DFT results

PET-OMat-S (machine-learned potential) gives rhombohedral AuSr2Zn in R3m a lowest optical phonon at the zone centre (negative if imaginary) of 67.85 cm⁻¹.
DFT (PBEsol) gives monoclinic Cd2Pb4S3SeTe2 in Cm a transverse speed of sound in a polycrystal of 1.661 km/s and an elastic Debye temperature of 186.3 K.
r2SCAN meta-GGA predicts that monoclinic CGeSi2 in Cm has a highest zone-centre vibration of the computed cell of 769.9 cm⁻¹ and an energy of mixing from SiC and SiGe in the P63mc structure of 277.2 meV/atom.
DFT (PBEsol) gives CrSnO2 in P63/mmc (+1.5% biaxial strain in the (11-20) plane, other dimensions held) a lowest optical phonon at the zone centre (negative if imaginary) of 39.46 cm⁻¹.
PBEsol+D3(BJ)-ATM gives tetragonal Br4Cu2Zn in P-42m (at 1.5 gigapascals) a volume of 22.3 Å³/atom.
HSE06 hybrid DFT gives hexagonal GaNiO3 in P63/mmc (+1% (11-20) biaxial strain, out-of-plane dimension fixed) a largest spin moment on one atom of 1.113 μB, an energy relative to the unstrained cell of -35.21 meV/atom and a mean in-plane stress, positive in tension of 1.284 GPa.
MACE-MPA-0 (machine-learned potential) predicts that monoclinic BaCaO3Pt in C2/m has a lowest optical phonon at the zone centre (negative if imaginary) of 69.85 cm⁻¹.
DFT (PBEsol) gives rhombohedral CaO6SnY2 in R3 an elastic constant C33 of 166.2 GPa, an elastic constant C44 of 62.43 GPa, a Poisson's ratio (Hill average) of 0.306, a longitudinal speed of sound in a polycrystal of 6.406 km/s, a transverse speed of sound in a polycrystal of 3.390 km/s and an elastic Debye temperature of 471.0 K.
PET-MAD-S 1.6 (machine-learned potential) gives rhombohedral Cl6NiSr in R-3m an elastic constant C44 of 25.77 GPa, a Poisson's ratio (Hill average) of 0.290, a longitudinal speed of sound in a polycrystal of 3.239 km/s, a transverse speed of sound in a polycrystal of 1.761 km/s and an elastic Debye temperature of 202.2 K.
rVV10 gives monoclinic SbSnTe3 in P21/m a density of states within about 0.2 eV of the Fermi level of 0.514 states/eV per atom, a shear modulus (Hill average) of 9.52 GPa, a Young's modulus (Hill average) of 26.13 GPa and a Poisson's ratio (Hill average) of 0.372.
PET-MAD-S 1.6 (machine-learned potential) gives InGa5Sb6 in P-4m2 a bulk modulus of 47 GPa.
r2SCAN+rVV10 predicts that MnS2 in P-3m1 has a lattice constant a of 3.358 Å, a lattice constant c of 5.628 Å, a density of 3.597 g/cm³ and a mean distance to the nearest neighbour of 2.338 Å. When MnS2 (Pa-3) is measured, the density is 3.46 g/cm³.